First-principles data

r2SCAN+rVV10 gives H2 adsorbed on amorphous WO3 with 4.1 OH per nm² (a model of tungsten's native oxide), carrying the product of O-H* + Mo(NMe2)4 → O-Mo(NMe2)3* + HNMe2 (1.46 nm² periodic slab model) (remark: one patch of a glass that a learned potential made; the precursor's own reaction is doubtful) a shortest adsorbate–surface H–W distance (H of the adsorbate, W of the surface) of 3.48 Å and a Bader charge of the adsorbate of 0.00 e.